Computed values

Q: What does vdW-DF2 give for a cadmium-for-gallium substitution in BaPd₃Ga₂ in P6/mmm (sublattice concentration 1/12)?
A: The DOS within ~0.4 eV of EF is 0.333 states/eV per atom.

Task: estimate the DFT-r2SCAN result for a neutral lanthanum vacancy (next to 3 S and 3 Te) in La₈AsTe₄S₃ in R3̄m (32-atom host supercell).
Answer: DOS within ~0.4 eV of EF 0.455 states/eV per atom

Q: What does r2SCAN+rVV10 give for a neutral phosphorus vacancy in Sc₃P in Pnma (32-atom host supercell)?
A: The DOS within ~0.4 eV of EF is 0.980 states/eV per atom.

Task: estimate the DFT-r2SCAN result for a silver-for-niobium substitution (5-fold site) in BaNb₄O₆ in P4/mmm (sublattice concentration 1/16).
Answer: DOS within ~0.4 eV of EF 0.214 states/eV per atom

Task: estimate the DFT-PBEsol result for Li2GeZrSe4 in P2/m.
Answer: DOS within ~0.4 eV of EF 0.115 states/eV per atom

Task: estimate the r2SCAN+SOC result for Na substituting for Zr in ZrAgZn2 in P4/mmm (1 in 8) (remark: doubtful: the average over energy may be far from the value at the Fermi level itself, and can even change the other way).
Answer: DOS within ~0.4 eV of EF 0.488 states/eV per atom

Task: estimate the OFR2 result for Pt₂Pd₁₀AsP in I4/mmm.
Answer: DOS within ~0.4 eV of EF 0.775 states/eV per atom

Task: estimate the vdW-DF3-opt1 result for ZrTi₃V₈ in P3m1.
Answer: DOS within ~0.4 eV of EF 1.762 states/eV per atom

Q: What does vdW-DF-cx give for neutral iron on the germanium site in Fe₆BGe₂ in P6̄2m (27-atom host supercell)?
A: The DOS within ~0.4 eV of EF is 0.801 states/eV per atom, the spin polarisation near the Fermi level is -29.14 %, the M_tot per cell is 38.66 μB and the maximum spin magnetic moment on a single atom is 2.305 μB.

Q: What does DFT-r2SCAN give for NiAs-type AlP in P6₃/mmc?
A: The DOS within ~0.4 eV of EF is 0.147 states/eV per atom.

Q: What does DFT-r2SCAN give for FeNi9Zn2 in P4/mmm?
A: The DOS within ~0.4 eV of EF is 0.727 states/eV per atom, the spin polarisation near the Fermi level is -52.51 % and the maximum spin magnetic moment on a single atom is 3.159 μB.

Task: estimate the SOGGA result for a neutral silver vacancy (site 3 of 3) in Ag₅Zn₂Ga₄ in P1̄ (33-atom host supercell).
Answer: DOS within ~0.4 eV of EF 0.284 states/eV per atom